1. RbKGa<sub>2</sub>H<sub>8</sub> (space group R-3): r2SCAN + spin-orbit coupling valence split off energy 0.069 eV, valence spin splitting 0.00 meV, valence spin splitting coefficient α 0.00 eV Å, conduction spin splitting 0.00 meV, conduction spin splitting coefficient α 0.00 eV Å
2. Zn2GeSe4 (space group I-42m): r2SCAN + spin-orbit coupling valence split off energy 0.38 eV, valence spin splitting 11 meV, valence spin splitting coefficient α 0.22 eV Å, conduction spin splitting 0.00 meV
3. BaCaCdSb2 (space group Cmc21): r2SCAN + spin-orbit coupling valence split off energy 0.61 eV, valence spin splitting 14 meV, valence spin splitting coefficient α 0.51 eV Å, conduction spin splitting 0.00 meV, conduction spin splitting coefficient α 0.13 eV Å
4. cubic RbK₂CoH₆ (space group Fm3̄m): r2SCAN + spin-orbit coupling valence split off energy 0.10 eV, valence spin splitting 0.00 meV, valence spin splitting coefficient α 0.00 eV Å, conduction spin splitting 0.00 meV, conduction spin splitting coefficient α 0.00 eV Å
5. Cu<sub>4</sub>Ga<sub>3</sub>AlSe<sub>8</sub> (space group P1): r2SCAN + spin-orbit coupling valence split off energy 0.13 eV, valence spin splitting 0.00 meV, valence spin splitting coefficient α 0.15 eV Å, conduction spin splitting 0.00 meV, conduction spin splitting coefficient α 0.07 eV Å
6. SnV<sub>2</sub>O<sub>7</sub> (space group Pa-3): r2SCAN + spin-orbit coupling valence split off energy 0.006 eV, valence spin splitting 0.00 meV, valence spin splitting coefficient α 0.00 eV Å, conduction split off energy 0.012 eV, conduction spin splitting 0.00 meV
7. CuHg<sub>2</sub>AlSe<sub>4</sub> (space group I-4): r2SCAN + spin-orbit coupling valence split off energy 0.13 eV, valence spin splitting 0.00 meV, valence spin splitting coefficient α 0.06 eV Å, conduction spin splitting 0.00 meV, conduction spin splitting coefficient α 0.06 eV Å
8. KGaAsH (space group P3m1): r2SCAN + spin-orbit coupling valence split off energy 0.24 eV, valence spin splitting 0.00 meV, conduction spin splitting 0.00 meV, conduction spin splitting coefficient α 0.12 eV Å
9. c-Na<sub>3</sub>PSe<sub>4</sub>: r2SCAN + spin-orbit coupling valence split off energy 0.22 eV, valence spin splitting 0.00 meV, conduction spin splitting 0.00 meV
10. panichiite ((NH<sub>4</sub>)<sub>2</sub>SnCl<sub>6</sub>): r2SCAN + spin-orbit coupling valence split off energy 0.069 eV, valence spin splitting 0.00 meV, valence spin splitting coefficient α 0.00 eV Å, conduction spin splitting 0.00 meV, conduction spin splitting coefficient α 0.00 eV Å
11. BaGeF<sub>6</sub> (space group Fm-3m): r2SCAN + spin-orbit coupling valence split off energy 0.033 eV, valence spin splitting 0.00 meV, valence spin splitting coefficient α 0.00 eV Å, conduction spin splitting 0.00 meV, conduction spin splitting coefficient α 0.00 eV Å
12. Cu<sub>2</sub>InBSe<sub>4</sub> (space group I-4): r2SCAN + spin-orbit coupling valence split off energy 0.15 eV, valence spin splitting 0.00 meV, valence spin splitting coefficient α 0.09 eV Å, conduction spin splitting 0.00 meV
13. YScSe3 (space group C2): r2SCAN + spin-orbit coupling valence split off energy 0.43 eV, valence spin splitting 0.00 meV, valence spin splitting coefficient α 0.11 eV Å, conduction spin splitting 0.00 meV
14. HfOS (space group P2<sub>1</sub>3): r2SCAN + spin-orbit coupling valence split off energy 0.20 eV, valence spin splitting 1 meV, conduction spin splitting 74 meV
15. zinc-blende ZnS: r2SCAN + spin-orbit coupling valence split off energy 0.054 eV, valence spin splitting 0.00 meV, conduction spin splitting 0.00 meV
16. zinc-blende CdS: r2SCAN + spin-orbit coupling valence split off energy 0.042 eV, valence spin splitting 1 meV, conduction spin splitting 0.00 meV